Computed values

* Co₃Fe₃Ni₂ (P2/m), superlattice with 1/1 periodicity: PET-OMat-S (machine-learned potential) VRH shear modulus G 64.10 GPa, VRH-averaged elastic modulus E 170.7 GPa, Poisson's ratio (Voigt–Reuss–Hill average) 0.332, longitudinal sound velocity v_l (polycrystalline) 5.443 km s⁻¹, polycrystalline transverse sound velocity 2.732 km s⁻¹, Θ_D (elastic) 408.2 K
* BaN₄Sn₂Sr (I-4), superlattice with 1/1 periodicity: PET-OMat-S (machine-learned potential) VRH shear modulus G 32.80 GPa, VRH-averaged elastic modulus E 86.57 GPa, frequency of the highest optical mode at Γ in the computed cell 624.8 cm^-1, Poisson's ratio (Voigt–Reuss–Hill average) 0.320, longitudinal sound velocity v_l (polycrystalline) 4.606 km s⁻¹, polycrystalline transverse sound velocity 2.372 km s⁻¹
* CuGeAsS (R3m): MACE-MPA-0 (machine-learned potential) VRH shear modulus G 26.17 GPa, VRH-averaged elastic modulus E 68.74 GPa, elastic stiffness constant C11 100.9 GPa, elastic stiffness constant C12 47.92 GPa, elastic stiffness constant C13 32.37 GPa, elastic stiffness constant C33 125.1 GPa
* Ge₂Mo₂NbZr (Pmn2₁): PET-MAD-S 1.6 (machine-learned potential) VRH shear modulus G 89.61 GPa, VRH-averaged elastic modulus E 227.4 GPa, frequency of the highest optical mode at Γ in the computed cell 296.1 cm^-1, Poisson's ratio (Voigt–Reuss–Hill average) 0.269, longitudinal sound velocity v_l (polycrystalline) 5.754 km s⁻¹, polycrystalline transverse sound velocity 3.235 km s⁻¹
* La₂N₄VW (Pmma), superlattice with 2/2 periodicity: PET-OMat-S (machine-learned potential) VRH shear modulus G 118.7 GPa, VRH-averaged elastic modulus E 288.1 GPa, Poisson's ratio (Voigt–Reuss–Hill average) 0.214, longitudinal sound velocity v_l (polycrystalline) 6.242 km s⁻¹, polycrystalline transverse sound velocity 3.767 km s⁻¹, Θ_D (elastic) 513.1 K
* CoPdSi₂ (P2₁/m), superlattice with 1/1 periodicity: MACE-MPA-0 (machine-learned potential) VRH shear modulus G 67.92 GPa, VRH-averaged elastic modulus E 179.1 GPa, frequency of the highest optical mode at Γ in the computed cell 353.4 cm^-1, Poisson's ratio (Voigt–Reuss–Hill average) 0.318, longitudinal sound velocity v_l (polycrystalline) 6.032 km s⁻¹, polycrystalline transverse sound velocity 3.115 km s⁻¹
* CoFeMn (Cmme), superlattice with 2/2 periodicity: MEAM (force field) VRH shear modulus G 57.44 GPa, VRH-averaged elastic modulus E 155.5 GPa, Poisson's ratio (Voigt–Reuss–Hill average) 0.353, longitudinal sound velocity v_l (polycrystalline) 5.593 km s⁻¹, polycrystalline transverse sound velocity 2.664 km s⁻¹, Θ_D (elastic) 394.0 K
* Co₂LiSi (Fm-3m): SevenNet-0 (machine-learned potential) VRH shear modulus G 65.94 GPa, VRH-averaged elastic modulus E 174.8 GPa, elastic stiffness constant C11 217.3 GPa, elastic stiffness constant C12 141.5 GPa, elastic stiffness constant C44 95.53 GPa, Poisson's ratio (Voigt–Reuss–Hill average) 0.325